First-principles data

When a C atom (in C9H16HfN2; bonded to 3 H and N; one of 3 alike) of the adsorbed product of the step O-Hf(C5H5)(NMe2)2* + O → O-Hf(C5H5)(NMe2)(NMeCH2)* + OH (earlier: HfCp(NMe2)3 binds at O-H and loses NMe2 as HNMe2) on hydroxylated monoclinic HfO2(-111), with 2.3 terminal OH and 2.3 bridging OH per nm² (coverage 0.76 per nm²) is calculated with r²SCAN+rVV10 (remark: the product may have lower forms), the distance from C to its nearest bonded H neighbour is 1.09 Å, the longest C-H bond distance is 1.10 Å, the carbon–nitrogen bond length is 1.48 Å and the height above the topmost non-hydrogen atom of the adsorbate-free surface is 1.7 Å.